With DFT-r2SCAN, we obtain for the (01-12) N1 Pt1 Ti3 surface [R-3c] a surface energy of 2.3 J/m2.
Calculations on the (310) ordered Hf0.8Zr0.2C surface [I4/m] with DFT-r2SCAN yield a surface energy of 1.8 J/m2.
With DFT-r2SCAN, we obtain for the (21-31) Li1 Mg6 surface [R-3] a surface energy of 0.7 J/m2.
With DFT-r2SCAN, we obtain for the (102) ordered Ga0.5Al0.5Cl2 surface [P21/c] a surface energy of 0.1 J/m2.
With DFT-r2SCAN, we obtain for the (010) Cd6 Mg5 surface [Cmmm] a surface energy of 0.7 J/m2.
With r2SCAN+rVV10, we obtain for the (100) Dy2 S1 Se2 surface [Pnma] a surface energy of 0.8 J/m2.
Calculations on the (331) Ga1 Ni6 Si1 surface [Fm-3m] with DFT-r2SCAN yield a surface energy of 2.2 J/m2.
Calculations on the (101) surface of MgCuAs [Pnma] with DFT-r2SCAN yield a surface energy of 0.8 J/m2.